Computed values

| compound | space group | system | functional | mean atomic volume [Å³ per atom] |
|---|---|---|---|---|
| mu-Nb6Co7 | R-3m | at a pressure of 15 GPa | r2SCAN | 12.7 |
| Na3TaO4 | I-42m | - | MACE-MPA-0 (machine-learned potential) | 16.6 |